{"formula": "cubic Ba₂IrO₆", "sg": "Fm3̄m", "case": "neutral Ba interstitial (Baᵢ), 72 atoms per supercell", "xc": "r2SCAN+SOC", "electronic density of states near the Fermi level (within about 0.4 eV) [states/eV per atom]": 0.530}
{"formula": "tetragonal ZrRhAl₅", "sg": "P4/mmm", "case": "Zn substituting for Al (ZnAl) (12-fold site), doped with 10% zinc", "xc": "HSE06", "electronic density of states near the Fermi level (within about 0.4 eV) [states/eV per atom]": 0.206}
{"formula": "tetragonal Hf₂FeIr₂CuGa₂", "sg": "P4̄m2", "xc": "TM", "electronic density of states near the Fermi level (within about 0.4 eV) [states/eV per atom]": 0.429, "spin polarization near EF [%]": 28.90, "largest local magnetic moment (spin contribution) [μB]": 0.439}
{"formula": "rhombohedral PtTe", "sg": "R3̄m", "xc": "OFR2", "electronic density of states near the Fermi level (within about 0.4 eV) [states/eV per atom]": 0.459}
{"formula": "hexagonal V₄Ni₃", "sg": "P6/mmm", "xc": "r²SCAN", "electronic density of states near the Fermi level (within about 0.4 eV) [states/eV per atom]": 1.030}
{"formula": "TaFe4Zn", "sg": "F-43m", "case": "Mo substituting for Ta, 1 in 4", "xc": "LDA", "electronic density of states near the Fermi level (within about 0.4 eV) [states/eV per atom]": 0.998, "spin polarization near EF [%]": -15.41, "total spin magnetic moment of the cell [μB]": 18.71, "largest local magnetic moment (spin contribution) [μB]": 1.322}
{"formula": "tetragonal In₄BiTe₃", "sg": "I4/mmm", "case": "I substituting for Te (ITe) (site 1 of 2), sublattice concentration 1/12", "xc": "r²SCAN", "electronic density of states near the Fermi level (within about 0.4 eV) [states/eV per atom]": 0.368}
{"formula": "Re3P4", "sg": "P-1", "case": "W substituting for Re (11-fold site), 1 in 15", "xc": "r2SCAN+SOC", "electronic density of states near the Fermi level (within about 0.4 eV) [states/eV per atom]": 0.385}
{"formula": "tetragonal FeCo₄Ni₄", "sg": "I4/mmm", "case": "Pd substituting for Ni (PdNi), sublattice concentration 1/12", "xc": "WC", "electronic density of states near the Fermi level (within about 0.4 eV) [states/eV per atom]": 1.087, "spin polarization near EF [%]": -63.10, "total spin magnetic moment of the cell [μB]": 34.88, "largest local magnetic moment (spin contribution) [μB]": 2.752}
{"formula": "cubic AuNiSb", "sg": "F4̄3m", "case": "Hg substituting for Au (HgAu), sublattice concentration 1/8", "xc": "HSE06", "electronic density of states near the Fermi level (within about 0.4 eV) [states/eV per atom]": 0.402}
{"formula": "trigonal TaWSSe₃", "sg": "P3m1", "case": "Ga substituting for W (GaW) (next to 6 Se), sublattice concentration 1/6", "xc": "r²SCAN", "electronic density of states near the Fermi level (within about 0.4 eV) [states/eV per atom]": 0.481}
{"formula": "AgCu2SbSe4", "sg": "I-42m", "case": "Bi substituting for Sb, 1 in 4", "xc": "HSE06", "electronic density of states near the Fermi level (within about 0.4 eV) [states/eV per atom]": 0.150}
{"formula": "Au", "sg": "R-3m", "case": "neutral Au vacancy, 27-atom cell", "xc": "SOGGA", "remark": "doubtful", "electronic density of states near the Fermi level (within about 0.4 eV) [states/eV per atom]": 0.267}
{"formula": "monoclinic Zr₂S₃", "sg": "C2/m", "case": "neutral Zr vacancy defect (VZr) (site 1 of 3), 30 atoms per supercell", "xc": "GFN1-xTB (tight binding)", "electronic density of states near the Fermi level (within about 0.4 eV) [states/eV per atom]": 2.105}
{"formula": "monoclinic Co₃NiP₄", "sg": "Pm", "case": "neutral Ni vacancy defect (VNi), 32 atoms per supercell", "xc": "r2SCAN+rVV10", "electronic density of states near the Fermi level (within about 0.4 eV) [states/eV per atom]": 0.472}
{"formula": "trigonal Ba₃YHf₂O₉", "sg": "P3̄m1", "xc": "PBEsol", "electronic density of states near the Fermi level (within about 0.4 eV) [states/eV per atom]": 0.700, "G_VRH [GPa]": 76.95, "Young's modulus E in the Hill approximation [GPa]": 195.0, "elastic stiffness coefficient c11 [GPa]": 237.7, "elastic stiffness coefficient c12 [GPa]": 82.96, "elastic stiffness coefficient c13 [GPa]": 98.52}
{"formula": "L12 Pt3Ag", "sg": "Pm-3m", "case": "Y substituting for Ag, 25% Y", "xc": "HSE06", "electronic density of states near the Fermi level (within about 0.4 eV) [states/eV per atom]": 0.661}
{"formula": "tetragonal Co₂HfSi₂", "sg": "I4/mmm", "case": "Ir substituting for Hf (IrHf), doped with 20% iridium", "xc": "LDA", "electronic density of states near the Fermi level (within about 0.4 eV) [states/eV per atom]": 0.584}
{"formula": "Ti5Ru4Al", "sg": "P4/mmm", "case": "neutral Al vacancy, 40-atom cell", "xc": "PBEsol", "electronic density of states near the Fermi level (within about 0.4 eV) [states/eV per atom]": 0.463}
{"formula": "tetragonal LaAc", "sg": "P4/mmm", "xc": "PBEsol", "electronic density of states near the Fermi level (within about 0.4 eV) [states/eV per atom]": 1.579, "G_VRH [GPa]": 20.76, "Young's modulus E in the Hill approximation [GPa]": 49.78, "Poisson's ratio from the Hill-averaged bulk and shear moduli": 0.199, "longitudinal wave velocity of the polycrystalline aggregate [km s⁻¹]": 2.619, "transverse elastic wave velocity in the polycrystal [km s⁻¹]": 1.606}
{"formula": "δ-WN", "case": "Mg substituting for W (MgW), sublattice concentration 1/18", "xc": "SCAN", "electronic density of states near the Fermi level (within about 0.4 eV) [states/eV per atom]": 0.448}
{"formula": "orthorhombic Sc₅In₂Al", "sg": "Fmmm", "case": "Si substituting for Al (SiAl), sublattice concentration 1/4", "xc": "r2SCAN+D3(BJ)+SOC", "electronic density of states near the Fermi level (within about 0.4 eV) [states/eV per atom]": 1.086}
{"formula": "orthorhombic Ag₂La₄HgSn", "sg": "Pmmm", "case": "Cd substituting for Ag (CdAg) (site 2 of 2), doped with 25% cadmium", "xc": "r2SCAN+rVV10", "electronic density of states near the Fermi level (within about 0.4 eV) [states/eV per atom]": 0.940}
{"formula": "monoclinic ordered In₀.₃₇₅Al₀.₆₂₅P₀.₇₅Sb₀.₂₅", "sg": "Cm", "case": "neutral Cu interstitial (Cuᵢ), 48 atoms per supercell", "xc": "WC", "remark": "doubtful: a label or description may not fit the structure that was computed", "electronic density of states near the Fermi level (within about 0.4 eV) [states/eV per atom]": 0.078}